First-principles data

Ge-doped m-ZrO2 (space group P21/c), 6.25 cat.% Ge, with uncompensated O vacancies at 3.12% of O sites, relaxed lattice parameters and positions (zero stress), one Zr30Ge2O62 SQS, no configurational averaging; r2SCAN+rVV10; mean Bader charge of Ge: 1.37 e; mean Bader charge of Zr: 2.68 e; mean Bader charge of O: -1.34 e
Ge-doped antipolar orthorhombic Pbca ZrO2 with 6.25% of the cation sites occupied by Ge, in-plane lattice fixed to the polar phase's (001) plane at +2% biaxial strain, most stable orientation of this phase, one Zr30Ge2O64 special quasirandom structure; r2SCAN+rVV10; mean Bader charge of Ge: 2.46 e; mean Bader charge of Zr: 2.69 e; mean Bader charge of O: -1.34 e
Hf0.5Zr0.5O2 with the monoclinic P21/c structure and 6.25% cationic substitution by Ge, in-plane lattice fixed to the polar phase's (111) plane at +3% biaxial strain, most stable orientation of this phase, one Hf15Zr15Ge2O64 special quasirandom structure; r2SCAN+rVV10; mean Bader charge of Ge: 2.50 e; mean Bader charge of Hf: 2.72 e; mean Bader charge of Zr: 2.68 e; mean Bader charge of O: -1.34 e
Hf0.25Zr0.75O2 with the monoclinic P21/c structure and 6.25% cationic substitution by Ge, relaxed lattice parameters and positions (zero stress), one Zr23Hf7Ge2O64 SQS, no configurational averaging; r2SCAN+rVV10; mean Bader charge of Ge: 2.52 e; mean Bader charge of Zr: 2.68 e; mean Bader charge of Hf: 2.72 e; mean Bader charge of O: -1.34 e
Pca2₁ Hf0.25Zr0.75O2 with 3.12% Ge on the cation sites, relaxed lattice parameters and positions (zero stress), one Zr24Hf7GeO64 SQS, no configurational averaging; r2SCAN+rVV10; mean Bader charge of Ge: 2.51 e; mean Bader charge of Zr: 2.69 e; mean Bader charge of Hf: 2.73 e; mean Bader charge of O: -1.35 e
tetragonal Hf0.5Zr0.5O2:Ge (P42/nmc, Ge at 25% of cations), relaxed lattice parameters and positions (zero stress), one Hf12Zr12Ge8O64 SQS, no configurational averaging; r2SCAN+rVV10 (remark: the tetragonal cell is distorted, and is tetragonal only on average); mean Bader charge of Ge: 2.52 e; mean Bader charge of Hf: 2.73 e; mean Bader charge of Zr: 2.69 e; mean Bader charge of O: -1.33 e